r²SCAN predicts that a Ge-for-P substitution in rhombohedral InGaPAs (#160) (substitution level 1/7) has a substitutional energy of 1.82 eV.

RPBE+D3 predicts that a Se-for-N substitution (site 6 of 8) in monoclinic Ge3Si3N8 (#6) (substitution level 1/16) (remark: doubtful: it includes the strain energy of another functional's geometry) has a substitutional energy of 4.31 eV.

GGA-PBE gives an Ag-for-Zn substitution in cubic Mg3ZnO4 (#221) (substitution level 1/4) a substitutional energy of 3.49 eV.

WC gives La substituting for Ca in CaHF (F-43m) (1 in 8) a substitutional energy of 1.50 eV.

GGA-PBE predicts that a Ge-for-Si substitution in cubic strontium disilicide (SrSi2) (#213) (substitution level 1/16) has a substitutional energy of -0.08 eV.

GGA-PBE predicts that an Al-for-Y substitution in A-type yttria (substitution level 1/18) has a substitutional energy of 1.81 eV.

GGA-PBEsol gives an Al-for-Si substitution (site 1 of 2) in orthorhombic TaTi3Si4 (#47) (substitution level 1/16) a substitutional energy of 0.39 eV.

PBE+D3(BJ) predicts that a C-for-P substitution in trigonal In3PAs2 (#156) (substitution level 1/4) (remark: doubtful: it includes the strain energy of another functional's geometry) has a substitutional energy of 3.21 eV.